Calculated properties

CdSb2 [Pna21] | GGA-PBEsol (remark: doubtful) | mean electronic relative permittivity 14.58 | mean lattice thermal conductivity at 300 K 2.897 W/(m K) | mean lattice thermal conductivity at 300 K with a single isotope of each element 2.910 W/(m K) | long-wavelength refractive index (mean over directions) 3.818
VSe2 [R-3m] | rev-vdW-DF2 | calculated band gap 0.00 eV